DFT results

HSE06 ΔSCF on r2SCAN geometries predicts that F on S's site next to interstitial H in 2H-MoS2 in P63/mmc (2H polytype, at the measured lattice, charge 0, atom: Mo with 1 H at 1.64 Å and 5 S at 2.38 to 2.39 Å, 1.6 Å from the defect) (remark: such values missed their lab check, which had only other elements) has a core-level Mo 3d binding-energy shift (relative to the perfect crystal) of -0.52 eV.